First-principles data

CHF$_3$/freestanding 1L-MoS$_2$ with V_S in the top S plane at a concentration of 1 per 16 sites of that plane, coverage 0.72 per nm², intact / rev-vdW-DF2//r2SCAN+rVV10 (remark: not checked against measurements) / electronic adsorption energy ΔE$_{ads}$, exothermic negative: -0.19 eV